the (10-12) SnTi₂Al₂GeSiO₁₃ surface (space group P3, #143) was studied in DFT-r2SCAN, where its surface energy equals 1.35 J/m^2. IrMgB₄ (space group Pbam, #55) was studied in DFT-HSE06, where its calculated energy band gap equals 0.00 eV.